- Mg5V3O8 (space group R-3m, no. 166): r2SCAN+U site magnetic moment (max.) 2.20 Bohr magnetons, magnetization 0.00 T, ferromagnetic stabilization energy relative to the lowest competing magnetic order -184 meV per magnetic atom
- MnAl3Ge (space group Cmcm, no. 63): DFT (r2SCAN) site magnetic moment (max.) 3.34 Bohr magnetons, magnetization 0.00 T, Fermi-level spin polarization magnitude 0.00 %, ferromagnetic stabilization energy relative to the lowest competing magnetic order -113 meV per magnetic atom
- MgMnFeS3 (space group P4/nmm): r2SCAN+rVV10 site magnetic moment (max.) 4.36 Bohr magnetons, magnetization 0.00 T, Fermi-level spin polarization magnitude 0.00 %, ferromagnetic stabilization energy relative to the lowest competing magnetic order -205 meV per magnetic atom
- BiTiOsO6 (space group R3, no. 146): hybrid DFT (HSE06) site magnetic moment (max.) 1.31 Bohr magnetons, magnetization 0.00 T, ferromagnetic stabilization energy relative to the lowest competing magnetic order -69 meV per magnetic atom
- MnFe8 (space group I4/mmm, no. 139): DFT (r2SCAN) site magnetic moment (max.) 3.56 Bohr magnetons, magnetization 1.84 T, Fermi-level spin polarization magnitude 54 %, ferromagnetic stabilization energy relative to the lowest competing magnetic order -14 meV per magnetic atom
- VCo3Zn2 (space group P-3m1): DFT (r2SCAN) site magnetic moment (max.) 1.35 Bohr magnetons, magnetization 0.00 T, Fermi-level spin polarization magnitude 0.00 %
- Cu2IrO5 (space group Pnna): DFT (r2SCAN) site magnetic moment (max.) 0.42 Bohr magnetons, magnetization 0.00 T, Fermi-level spin polarization magnitude 0.00 %
- GaZrO4 (space group P1, no. 1): DFT (r2SCAN) site magnetic moment (max.) 0.59 Bohr magnetons, magnetization 0.03 T, ferromagnetic stabilization energy relative to the lowest competing magnetic order -1 meV per magnetic atom
- BaHfAl (space group Pmmm, no. 47): DFT (r2SCAN) site magnetic moment (max.) 0.10 Bohr magnetons, magnetization 0.01 T, Fermi-level spin polarization magnitude 17 %
- K3Na2Sr3Nb4Mo4O24 (space group P4/mmm, no. 123): DFT (r2SCAN) site magnetic moment (max.) 0.67 Bohr magnetons, magnetization 0.01 T, Fermi-level spin polarization magnitude 6 %, ferromagnetic stabilization energy relative to the lowest competing magnetic order -55 meV per magnetic atom
- Ca2Fe6O11 (space group R-3m): hybrid DFT (HSE06) site magnetic moment (max.) 3.63 Bohr magnetons, magnetization 0.00 T, ferromagnetic stabilization energy relative to the lowest competing magnetic order -287 meV per magnetic atom
- GdNiO2 (space group C2/m, no. 12): hybrid DFT (HSE06) site magnetic moment (max.) 6.88 Bohr magnetons, magnetization 0.00 T, ferromagnetic stabilization energy relative to the lowest competing magnetic order -6 meV per magnetic atom
- TiRu2O6 (space group P2_1/c, no. 14): DFT (r2SCAN) site magnetic moment (max.) 0.92 Bohr magnetons, magnetization 0.00 T, Fermi-level spin polarization magnitude 0.00 %, ferromagnetic stabilization energy relative to the lowest competing magnetic order -97 meV per magnetic atom
- VBSeS3 (space group C2/m, no. 12): r2SCAN+rVV10 (remark: the magnetic order is undecided) site magnetic moment (max.) 1.15 Bohr magnetons, magnetization 0.00 T, Fermi-level spin polarization magnitude 0.00 %, ferromagnetic stabilization energy relative to the lowest competing magnetic order -2 meV per magnetic atom
- Zr4V3CrAs4 (space group P4/mmm): DFT (r2SCAN) site magnetic moment (max.) 2.98 Bohr magnetons, magnetization 0.00 T, Fermi-level spin polarization magnitude 0.00 %, ferromagnetic stabilization energy relative to the lowest competing magnetic order -107 meV per magnetic atom
- Sr2Mn2NCl5 (space group P-42_1m, no. 113): r2SCAN+U+rVV10 site magnetic moment (max.) 3.76 Bohr magnetons, magnetization 0.00 T, ferromagnetic stabilization energy relative to the lowest competing magnetic order -269 meV per magnetic atom
- SrNiAg (space group P2_1/m, no. 11): DFT (r2SCAN) (remark: the magnetic order is undecided) site magnetic moment (max.) 0.80 Bohr magnetons, magnetization 0.11 T, Fermi-level spin polarization magnitude 30 %, ferromagnetic stabilization energy relative to the lowest competing magnetic order 0.0 meV per magnetic atom
- Sr2Cu2IrO5 (space group I4/mmm, no. 139): DFT (r2SCAN) site magnetic moment (max.) 0.69 Bohr magnetons, magnetization 0.00 T, Fermi-level spin polarization magnitude 0.00 %, ferromagnetic stabilization energy relative to the lowest competing magnetic order -12.9 meV per magnetic atom
- CaAg4O3 (space group P-3m1, no. 164): DFT (r2SCAN) (remark: the magnetic order is undecided) site magnetic moment (max.) 0.18 Bohr magnetons, magnetization 0.01 T, Fermi-level spin polarization magnitude 4 %, ferromagnetic stabilization energy relative to the lowest competing magnetic order 2 meV per magnetic atom
- La2YSe (space group P4/nmm, no. 129): DFT (r2SCAN) site magnetic moment (max.) 0.22 Bohr magnetons, magnetization 0.04 T, Fermi-level spin polarization magnitude 32 %, ferromagnetic stabilization energy relative to the lowest competing magnetic order 80.9 meV per magnetic atom
- MnWO4(SeO3) (space group P-3, no. 147): r2SCAN+U+rVV10 site magnetic moment (max.) 2.64 Bohr magnetons, magnetization 0.00 T, ferromagnetic stabilization energy relative to the lowest competing magnetic order -6 meV per magnetic atom
- LaYCo2Ru2 (space group P-4m2, no. 115): DFT (PBEsol) (remark: the magnetic order is undecided) site magnetic moment (max.) 1.11 Bohr magnetons, magnetization 0.00 T, Fermi-level spin polarization magnitude 0.00 %, ferromagnetic stabilization energy relative to the lowest competing magnetic order -2 meV per magnetic atom
- CuFeHf2O6 (space group Pca2_1, no. 29): r2SCAN+U site magnetic moment (max.) 3.68 Bohr magnetons, magnetization 0.00 T, ferromagnetic stabilization energy relative to the lowest competing magnetic order -71 meV per magnetic atom
- Mn2Rh2S5 (space group C2/c): r2SCAN+rVV10 site magnetic moment (max.) 4.01 Bohr magnetons, magnetization 0.00 T
- Ni4Bi2S (space group Cmcm): r2SCAN+rVV10 (remark: the magnetic order is undecided) site magnetic moment (max.) 0.39 Bohr magnetons, magnetization 0.00 T, Fermi-level spin polarization magnitude 0.00 %, ferromagnetic stabilization energy relative to the lowest competing magnetic order -4 meV per magnetic atom
- Mg7V5O12 (space group Cm): r2SCAN+U site magnetic moment (max.) 2.20 Bohr magnetons, magnetization 0.00 T, ferromagnetic stabilization energy relative to the lowest competing magnetic order -212 meV per magnetic atom
- Fr2BiCu3F11 (space group Cm, no. 8): r2SCAN+U (remark: the magnetic order is undecided) site magnetic moment (max.) 0.81 Bohr magnetons, magnetization 0.04 T, ferromagnetic stabilization energy relative to the lowest competing magnetic order -24 meV per magnetic atom
- YNb3Fe8 (space group P3m1, no. 156): DFT (r2SCAN) site magnetic moment (max.) 2.66 Bohr magnetons, magnetization 1.11 T, Fermi-level spin polarization magnitude 29 %
- Ca3IrO5 (space group Pnma, no. 62): DFT (r2SCAN) site magnetic moment (max.) 0.47 Bohr magnetons, magnetization 0.00 T, ferromagnetic stabilization energy relative to the lowest competing magnetic order -3 meV per magnetic atom
- Mn2Si5N8 (space group P2_1, no. 4): DFT (r2SCAN) site magnetic moment (max.) 3.98 Bohr magnetons, magnetization 0.00 T, ferromagnetic stabilization energy relative to the lowest competing magnetic order -74 meV per magnetic atom
- V2CuSn (space group C2/m, no. 12): DFT (r2SCAN) site magnetic moment (max.) 1.88 Bohr magnetons, magnetization 0.00 T, Fermi-level spin polarization magnitude 0.00 %
- ScCrF5 (space group C2/c): r2SCAN+U (remark: the magnetic order is undecided) site magnetic moment (max.) 3.06 Bohr magnetons